Computed values

[SevenNet-l3i5 (machine-learned potential)] LiO₆Ti₂Y (R3, no. 146): energy of formation = -3.0 eV/atom
[RPA@r2SCAN] AsPRu (P2/m, no. 10): energy of formation = -0.5 eV/atom